DFT results

crystal & space group & system & functional & remark & result \\
\hline
Ru2Ni3Pt5Pd2 & Imm2 & - & hybrid DFT (HSE06) & - & net magnetic moment μ 0.77 μB per atom \\
MnAgIn2Te4 & I-42m & germanium substituting for indium, 1 in every 8 substituted & DFT (PBEsol) & - & lattice parameter a 6.480 Å; c-axis lattice parameter 12.52 Å; average distance from the impurity site to the 4 nearest atoms 2.851 Å; ΔV_atom/V_atom -0.177 % \\
TaOI2 & - & neutral tantalum vacancy in a sheet, 32-atom simulation cell & DFT-LDA & doubtful: a missing or small moment may come from starting with too little spin, or none & net magnetic moment of the simulation cell (spin only) 0.002 μ_B; highest spin moment of any atom 0.001 μ_B \\
W2S2SeTe & P3m1 & - & r²SCAN+rVV10 & - & lattice parameter a 3.284 Å; c-axis lattice parameter 26.25 Å \\
RbGeSbBr6 & P312 & (11-20) surface, 10.8 Å film & SevenNet-0 (machine-learned potential) & - & surface energy 0.06 J m⁻² \\
FeNiTi2O6 & R3 & - & DFT (PBEsol) & doubtful: two programs disagree under PBEsol & imaginary part of the refractive index at 193 nm 1.073 \\
Ga4As3Bi & P-43m & antimony substituting for bismuth, 1 in every 4 substituted & rVV10 & - & calculated gap between the highest occupied and lowest unoccupied levels 0.000 eV \\
skutterudite SrRu4Sb12 & - & bismuth substituting for antimony, 1 in every 24 substituted & DFT (PBEsol) & - & substitutional energy 0.45 eV \\
CaTl2PbBr6 & R3 & - & hybrid DFT (HSE06) & - & V/N 37.8 Å3/atom \\
Bi4V2O11 & P-1 & As substituting for Bi (site 2 of 2), 1 in 8 & hybrid DFT (HSE06) & - & calculated largest eigenvalue gap in the neighborhood of the Fermi level 3.456 eV; calculated gap between the highest occupied and lowest unoccupied levels 3.456 eV \\
Zr4NiCu & P4/mcc & (1 0 1)-oriented surface, 6.0 Å slab & DFT (r2SCAN) & - & density of electronic states g(E) within roughly 0.2 eV on either side of the Fermi level 1.155 states/eV per atom \\
KGeO6I & P312 & - & MACE-MPA-0 (machine-learned potential) & - & frequency of the lowest Γ-point optical mode (negative values denote imaginary frequencies) 95.66 1/cm \\